| Formula | Functional | Remark | Formation energy when neutral (from bcc Fe, O2 gas, bcc W and solid Se) [eV] |
|---|---|---|---|
| adjacent Fe-on-W and O-on-Se substitution pair in suspended monolayer 2H-WSe2 | HSE06 | a hybrid suits the metal reservoir poorly; not checked against measurements | 1.14 |